First-principles data

[PBEsol] hexagonal SnTi4C2Se (P-6m2, #187), at 20 GPa: cell volume per atom = 12 Å³/atom
[PBEsol] monoclinic Sn3NbS5Se3 (Cm, #8), at 1 GPa: cell volume per atom = 23 Å³/atom
[HSE06] trigonal ZnBe2BaB2O6F2 (P-3, #147), at 4 GPa: cell volume per atom = 10 Å³/atom
[PBEsol] orthorhombic Cu4Co4TaTi3 (Pmm2, #25): cell volume per atom = 12 Å³/atom